LiLuMg18Se16S4 (space group P3m1, trigonal), gap: G0W0, wavelength: 589, thickness: 500 | G0W0@r2SCAN | calculated target G0W0 bandgap for the scissors-shifted spectrum 1.60 eV | calculated G₀W₀ quasiparticle band gap 1.60 eV
Sn16O31 (space group Fmm2, orthorhombic), gap: G0W0, wavelength: 589, thickness: 500 | G0W0@r2SCAN | calculated target G0W0 bandgap for the scissors-shifted spectrum 2.44 eV | calculated G₀W₀ quasiparticle band gap 2.44 eV
CaDy16HfSe8S19 (space group Cm, monoclinic), gap: G0W0, wavelength: 589, thickness: 500 | G0W0@r2SCAN (remark: 4f levels left out) | calculated target G0W0 bandgap for the scissors-shifted spectrum 1.59 eV | calculated G₀W₀ quasiparticle band gap 1.59 eV
DyHfN2I (space group P3m1, trigonal) | G0W0@r2SCAN (remark: 4f levels left out) | calculated target G0W0 bandgap for the scissors-shifted spectrum 2.65 eV | calculated G₀W₀ quasiparticle band gap 2.65 eV